Calculated properties

At the r2SCAN + SOC level, AuCo₆La₁₂ (Im3̄) shows an anisotropy constant K of 0.095 MJ/m³ and a MAE of 0.051 meV per magnetic atom.
According to r2SCAN, Ag₂Au₃Zn₈ (C2/m) has a plasma frequency ω_p of 6.86 eV, an rms Fermi velocity ⟨v_F²⟩^(1/2) of 11.2 ×10⁵ m/s, an interconnect figure of merit ρλ of 12.5 ×10⁻¹⁶ Ω m², a minimum plasma energy ħω_p of 5.77 eV, an ω_p,max of 7.78 eV and a ρλ product along the best axis of 9.76 ×10⁻¹⁶ Ω m².
According to r2SCAN, Co₃Ir₂ (C2/m) has a DOS(E_F) of 1.07 per eV per atom.
At the r2SCAN+U level, NiO₆RhSr₂ (P2₁/c) shows a cell volume per atom of 12 Å3/atom.